Simulation summary

Calculations on Cu substituting for Nb in NbS in P3m1 (1 in 18) with vdW-DF3-opt1 yield a density of states within about 0.4 eV of the Fermi energy of 0.576 states/eV per atom.
Calculations on a Ti dopant on a vanadium site (Ti_V) (7-fold site) in orthorhombic nickel metavanadate in Amm2, No. 38 (1 out of 8) with DFT (r2SCAN) yield a theoretical widest band gap in the vicinity of the Fermi level of 0.583 eV and a theoretical energy separation between the highest filled and lowest empty states of 0.000 eV.
With DFT (r2SCAN), we obtain for a Ge dopant on a vanadium site (Ge_V) in pyrochlore Y2V2O7 (1 out of 8) an a of 9.987 angstrom, a ⟨d_NN⟩ (dopant site, 6-fold coordination) of 1.906 angstrom and a change in average atomic volume of -0.271 %.
Calculations on Ca3PdCu in P21/m with PET-MAD-S 1.6 (machine-learned potential) yield a minimum optical phonon frequency ω_min at the Γ point (imaginary modes negative) of 61.08 cm^-1.
With DFT (r2SCAN), we obtain for a neutral Sn antisite on the Cu site (Sn_Cu) (next to 8 Pd and 4 Sn) in monoclinic Pd4Cu3Sn2 in C2/m, No. 12 (supercell of 36 atoms) a density of states within about 0.4 eV of the Fermi energy of 0.344 states/eV per atom.
With DFT (PBEsol), we obtain for tetragonal MgLa2SiO6 in I4/m, No. 87 a volume per atom of 10.9 A^3/atom.
Calculations on an In dopant on a Si site (In_Si) (site 2 of 2) in tetragonal MgBeSi2As4 in I-4, No. 82 (1 out of 10) with rMS-RPBEl yield a theoretical widest band gap in the vicinity of the Fermi level of 1.377 eV and a theoretical energy separation between the highest filled and lowest empty states of 0.000 eV.
With DFT (PBEsol), we obtain for the (110) surface of tetragonal CoPdZn2 in P4/mmm, No. 123 (film thickness 6.2 Å) a specific surface energy of 1.82 J m-2.